1. amorphous Hf2Si2O5N2, reaction Hf-N + HCl → Hf-Cl + H-N of one molecule with one Hf-N bond, at one 2.17 Å bond picked as typical, with the attacked Hf bonded to 3 N and 5 O, and the leaving N to 1 Si and 3 Hf at angles of 90°, 109° and 125° to the bond, in the product: r²SCAN+rVV10 (remark: a learned potential made the glass; other bonds change too; the molecule falls apart with no barrier; the attacked bond doesn't fully break) net charge on the attacked Hf by Bader partitioning 2.50 e, AIM charge on the departing nitrogen atom -1.82 e, QTAIM charge of the molecule's Cl atom -0.64 e, Bader charge on the transferred H atom 0.39 e